Calculated properties

According to DFT-r2SCAN, the point defect $\mathrm{Re_{Si}}$ in orthorhombic silicon carbodiimide nitride [#41] (remark: this charge state isn't settled) has a rhenium Bader net charge at a total defect charge of -1 of 1.52 e.